Simulation summary

Crystal & Space group & Method & Result & measured \\
\hline
CuTa$_{16}$Ge$_4$C$_8$Se$_8$ & R3m, rhombohedral & r2SCAN & density 11.17 g/cm³; energy above competing phases 20 meV/atom; cohesive energy 6.86 eV/atom; states at Fermi level 0.26 per eV per atom & - \\
Zr3TeSe & I4mm & r2SCAN+rVV10 & density 6.81 g/cm³; energy above competing phases 65 meV/atom; cohesive energy 5.67 eV/atom; states at Fermi level 0.37 per eV per atom & - \\
GaGeS2 & P-3m1 & r2SCAN+D4 & density 3.99 g/cm³; energy above competing phases 71 meV/atom & - \\
MnP-type SnPd & - & r2SCAN & density 9.59 g/cm³; energy above competing phases -45 meV/atom; cohesive energy 4.16 eV/atom; states at Fermi level 0.24 per eV per atom & - \\
Ir$_3$Os$_3$Re & Pbcm, orthorhombic & r2SCAN & density 22.37 g/cm³; energy above competing phases 17 meV/atom; cohesive energy 7.71 eV/atom; states at Fermi level 0.66 per eV per atom & - \\
Zn$_3$Se$_4$H$_2$ & Fdd2, orthorhombic & r2SCAN+rVV10 & density 4.43 g/cm³; energy above competing phases 18 meV/atom; cohesive energy 2.82 eV/atom & - \\
CaGe2O5 & Cmce & r2SCAN & density 5.04 g/cm³; cohesive energy 5.19 eV/atom & CaGe2O5 (phase not stated): density 4.86 g/cm³ \\
Ga$_4$La$_3$Ba & Pmmn, orthorhombic & r2SCAN & density 5.76 g/cm³; energy above competing phases 34 meV/atom; cohesive energy 3.77 eV/atom; states at Fermi level 0.79 per eV per atom & - \\
AlMn$_2$CuO$_6$ & P$\bar{1}$, triclinic & r2SCAN+U & density 4.55 g/cm³; energy above competing phases 54 meV/atom & - \\
dinitrogen oxide & Pnma, orthorhombic & rev-vdW-DF2 & density 1.52 g/cm³; energy above competing phases 190 meV/atom & N2O (solid, Pa-3): density 1.605 g/cm³ (78 K) \\
Ga$_3$Ni$_{13}$Ho$_6$ & Cmcm, orthorhombic & r2SCAN & density 9.71 g/cm³; energy above competing phases 9 meV/atom; states at Fermi level 0.50 per eV per atom & - \\
Ga$_2$Be$_4$MgSi$_2$N$_8$ & P2/c, monoclinic & r2SCAN & density 3.83 g/cm³; energy above competing phases 129 meV/atom; cohesive energy 5.17 eV/atom & - \\
Au$_{20}$Co$_{18}$Ge$_3$ & I4/mmm, tetragonal & r2SCAN & density 14.57 g/cm³; energy above competing phases 57 meV/atom; cohesive energy 3.99 eV/atom; states at Fermi level 0.52 per eV per atom & - \\
GaZn$_2$Li$_4$AsS$_8$ & C2, monoclinic & r2SCAN+rVV10 & density 2.92 g/cm³; energy above competing phases 36 meV/atom; cohesive energy 3.50 eV/atom & - \\
Tl$_2$Ba$_3$P$_4$ & C2/c, monoclinic & r2SCAN & density 5.60 g/cm³; energy above competing phases 118 meV/atom; cohesive energy 3.44 eV/atom & - \\
orthorhombic dimanganese boride & - & r2SCAN & density 7.29 g/cm³; energy above competing phases 37 meV/atom; cohesive energy 4.49 eV/atom; states at Fermi level 0.22 per eV per atom & density 7.19 g/cm³ (orthorhombic, FeCrB type, single crystal, X-ray diffraction) \\